DFT results

1. the reaction CH3CH* → CH3C* + H* on Rh(211): harmonic transition-state theory on RPBE//rev-vdW-DF2 200 °C forward rate constant, log10(k/s⁻¹) 10.5, 300 °C forward rate constant, log10(k/s⁻¹) 10.9, 400 °C forward rate constant, log10(k/s⁻¹) 11.2, lg(k_rev/s⁻¹) at 300 °C, site-normalised, unit coverages 5.9
2. CH3C(O)CHC(O)CH2O* + O* → CH3C(O)CHC(O)CHO* + OH* on Cu(111): harmonic transition-state theory on r²SCAN+rVV10//rev-vdW-DF2 (remark: the same calculation in rev-vdW-DF2 missed its lab check on barriers) log10 k_fwd (s⁻¹ per site, unit coverages) at 200 °C 4.9, log10 k_fwd (s⁻¹ per site, unit coverages) at 300 °C 6.3, log10 k_fwd (s⁻¹ per site, unit coverages) at 400 °C 7.3, lg(k_rev/s⁻¹) at 300 °C, site-normalised, unit coverages 3.5
3. CH3C(C)CHC(CH3)CHO* + O* → CH3C(C)CC(CH3)CHO* + OH* on Ru(10-11): harmonic transition-state theory on optB88-vdW//rev-vdW-DF2 (remark: the same calculation in rev-vdW-DF2 missed its lab check on barriers) log10 k_fwd (s⁻¹ per site, unit coverages) at 200 °C -4.0, log10 k_fwd (s⁻¹ per site, unit coverages) at 300 °C -0.7, log10 k_fwd (s⁻¹ per site, unit coverages) at 400 °C 1.5, lg(k_rev/s⁻¹) at 300 °C, site-normalised, unit coverages 2.1
4. dissociation of adsorbed Al(N(CH3)2)(Cp) into adsorbed Al(N(CH3)2) and adsorbed Cp on the Al/Co-terminated CoAl(110) surface: harmonic transition-state theory on r²SCAN+rVV10//rev-vdW-DF2 (remark: the same calculation in rev-vdW-DF2 missed its lab check on barriers; the slab's lower magnetic state isn't used) 200 °C forward rate constant, log10(k/s⁻¹) 7.7, 300 °C forward rate constant, log10(k/s⁻¹) 8.8, 400 °C forward rate constant, log10(k/s⁻¹) 9.5, lg(k_rev/s⁻¹) at 300 °C, site-normalised, unit coverages 9.2
5. the reaction CH2C* → CHC* + H* on N-terminated ε-TaN(10-11): harmonic transition-state theory on optB88-vdW//rev-vdW-DF2 (remark: the same calculation in rev-vdW-DF2 missed its lab check on barriers) 200 °C forward rate constant, log10(k/s⁻¹) 6.9, 300 °C forward rate constant, log10(k/s⁻¹) 7.9, 400 °C forward rate constant, log10(k/s⁻¹) 8.7, lg(k_rev/s⁻¹) at 300 °C, site-normalised, unit coverages 3.7
6. reaction H2* + I* → HI* + H* on Si-terminated TiSi(210) (axes b < c < a): harmonic transition-state theory on rev-vdW-DF2 (remark: this method missed its lab check on barriers) log10 k_fwd (s⁻¹ per site, unit coverages) at 200 °C -1.0, log10 k_fwd (s⁻¹ per site, unit coverages) at 300 °C 1.3, log10 k_fwd (s⁻¹ per site, unit coverages) at 400 °C 3.0, lg(k_rev/s⁻¹) at 300 °C, site-normalised, unit coverages 10.2
7. the reaction Al(C2H5)* + H* → Al* + C2H6* on Al-terminated γ-TiAl(110): harmonic transition-state theory on rev-vdW-DF2 (remark: this method missed its lab check on barriers) log10 k_fwd (s⁻¹ per site, unit coverages) at 200 °C -9.3, log10 k_fwd (s⁻¹ per site, unit coverages) at 300 °C -5.3, log10 k_fwd (s⁻¹ per site, unit coverages) at 400 °C -2.6, lg(k_rev/s⁻¹) at 300 °C, site-normalised, unit coverages 1.6
8. CH3C(C)CH3* → CH3C(C)CH2* + H* on W(110): harmonic transition-state theory on r²SCAN+rVV10//rev-vdW-DF2 (remark: the same calculation in rev-vdW-DF2 missed its lab check on barriers) 200 °C forward rate constant, log10(k/s⁻¹) 9.4, 300 °C forward rate constant, log10(k/s⁻¹) 10.0, 400 °C forward rate constant, log10(k/s⁻¹) 10.4, lg(k_rev/s⁻¹) at 300 °C, site-normalised, unit coverages 2.0
9. reaction Ir(CH2CHCH2)(CH2CHCH)* → Ir(CH2CHCH2)* + CH2CHCH* on Si-terminated IrSi(011) (axes b < a < c): harmonic transition-state theory on rev-vdW-DF2 (remark: this method missed its lab check on barriers; the barrier may be too low, as DFT didn't follow the whole path) 200 °C forward rate constant, log10(k/s⁻¹) 10.3, 300 °C forward rate constant, log10(k/s⁻¹) 10.9, 400 °C forward rate constant, log10(k/s⁻¹) 11.4, lg(k_rev/s⁻¹) at 300 °C, site-normalised, unit coverages 6.8
10. Br atom transfer from adsorbed SiBrCl3 to the Si-terminated NbSi2(10-12) surface, leaving SiCl3*: harmonic transition-state theory on r²SCAN+rVV10//rev-vdW-DF2 (remark: the same calculation in rev-vdW-DF2 missed its lab check on barriers) 200 °C forward rate constant, log10(k/s⁻¹) 8.0, 300 °C forward rate constant, log10(k/s⁻¹) 8.8, 400 °C forward rate constant, log10(k/s⁻¹) 9.3, lg(k_rev/s⁻¹) at 300 °C, site-normalised, unit coverages -2.4, base-10 logarithm of the reactive sticking coefficient at 300 °C -4.3
11. CF4* → CF3* + F* on Mo(110): harmonic transition-state theory on rev-vdW-DF2 (remark: this method missed its lab check on barriers) 200 °C forward rate constant, log10(k/s⁻¹) 2.0, 300 °C forward rate constant, log10(k/s⁻¹) 3.9, 400 °C forward rate constant, log10(k/s⁻¹) 5.3, lg(k_rev/s⁻¹) at 300 °C, site-normalised, unit coverages -11.6, base-10 logarithm of the reactive sticking coefficient at 300 °C -9.7
12. reaction Cu(Me-amd)* → Cu* + Me-amd* on Al-terminated θ-CuAl2(001), Me-amd: N,N'-dimethylacetamidinate: harmonic transition-state theory on r²SCAN+rVV10//rev-vdW-DF2 (remark: the same calculation in rev-vdW-DF2 missed its lab check on barriers; no saddle, as the path falls straight to the products) 200 °C forward rate constant, log10(k/s⁻¹) 7.1, 300 °C forward rate constant, log10(k/s⁻¹) 7.9, 400 °C forward rate constant, log10(k/s⁻¹) 8.4, base-10 logarithm of the reactive sticking coefficient at 300 °C 0.0